{"formula": "Ba₂SrRu₃O₉", "sg": "R3̄m, No. 166", "xc": "DFT (PBEsol)", "mean density of states in a window of roughly ±0.4 eV centred on EF [states/eV per atom]": 0.588}